HSE06 on r²SCAN geometries run on low-density a-InGaZnO4 model with ρ = 5.24 g·cm⁻³, O atom (bonded to 1 In and 3 Zn; 3.82 Å from the defect) at interstitial H (charge -1; as H on metal; nearest metals Ga at 1.6 Å, Zn at 2.4 Å, Zn at 2.4 Å, Zn at 2.8 Å and In at 3.0 Å) (remark: such values missed their lab check; a learned potential made the glass; usually not the lowest form at this charge) finished: quadrupole coupling C_Q of ¹⁷O = 1.41 MHz